- o-phase Hf0.5Zr0.5O2 MIM stack with TiN(111) as both electrodes, Al on Ti's site (in the electrode's outer plane that the polarization points towards; nearest its centre are Al at 0.0 Å, N at 2.0 Å and N at 2.3 Å) in a stack: PBEsol on r²SCAN geometries (remark: atoms' shifts narrowly missed their lab check; one small model of the interface; includes a wider rearrangement of the stack; atoms move off their sites; the stack's own moments are left out) defect-induced initial-state Ti 2p core-level shift for one atom 3.2 Å from the defect center 0.05 eV, defect-induced initial-state N 1s core-level shift for one atom 3.5 Å from the defect center 0.06 eV, defect-induced initial-state N 1s core-level shift for one atom 3.6 Å from the defect center -0.32 eV
- monoclinic HfO2(010) sandwiched between TiN(001) electrodes with an excess of 3.7 O atoms/nm², interstitial N (1.7 Å into the monoclinic HfO2(010) from the electrode's outer plane; nearest its centre are N at 0.0 Å, Ti at 1.9 Å and Ti at 1.9 Å) in a stack: PBEsol on r²SCAN geometries (remark: atoms' shifts narrowly missed their lab check; one small model of the interface; includes a wider rearrangement of the stack) defect-induced ΔEB(Ti 2p) (initial state, one atom 1.9 Å from the defect center, lower of 2 distinct values there) -0.18 eV, defect-induced initial-state Ti 2p binding-energy shift for one atom 1.9 Å from the defect center (higher-valued of 2 site types at that distance) 0.02 eV, defect-induced initial-state Hf 4f core-level shift for one atom 2.0 Å from the defect center -0.88 eV, defect-induced initial-state O 1s core-level shift for one atom 2.4 Å from the defect center -0.39 eV, mean initial-state N 1s core-electron binding energy shift (ΔCEBE) induced by the defect on 2 atoms lying 2.5 Å from its centre -0.26 eV, defect-induced initial-state O 1s core-level shift for one atom 2.5 Å from the defect center -0.12 eV